Calculated properties

compound  space group  system  method  remark  result
Co2Cu2Ag3Al intermetallic  P4mm  -  MACE-MPA-0 (machine-learned potential)  -  G_Hill 44.62 GPa; Young's modulus (Voigt–Reuss–Hill average) 118.9 GPa; maximum zone-centre vibrational frequency of the computational cell 267.8 1/cm; polycrystalline Poisson's ratio ν (Hill average) 0.332; polycrystalline longitudinal sound velocity 4.499 km s⁻¹; polycrystalline shear wave velocity 2.257 km s⁻¹
RhNiSi3Ge  Pm  -  DFT-PBEsol  -  volume per atom 14.6 Å³ per atom
Rb2AsP2  Fmmm  neutral Rb vacancy (V_{Rb}) (8-fold site), 50-atom simulation cell, with respect to the elemental phases  DFT-PBEsol  -  E_form 1.68 eV
beta-InSe  P6_3/mmc  Fe dopant on an In site (Fe_{In}), substitution level 1/16  r2SCAN+rVV10  -  net μ_spin per cell 5 μB; largest local magnetic moment (spin contribution) 3.657 μB
Ni8Sb  I4/mmm  (100) surface, 11.3 Å film  DFT-PBEsol  -  average nearest-neighbor distance 2.397 Å; film thickness t from the outermost nuclear positions 9.817 Å; minimum interatomic distance 2.311 Å
In2TeSe  P63mc  sheet, 2 layers  DFT (LDA)  doubtful  CBM depth below vacuum 5.17 eV
InAl5SbAs5  Pm  -  TPSS  -  mh* (harmonic average over directions) 0.237 m₀
CrPt3 intermetallic  I4/mmm  neutral Pt on the Cr site (Pt_{Cr}), simulation box of 32 atoms  DFT-PBEsol  -  N(E) within ~0.4 eV of EF 1.081 states/eV per atom; spin polarization near EF 5.51 %; net μ_spin per cell 1.958 μB; largest local magnetic moment (spin contribution) 2.583 μB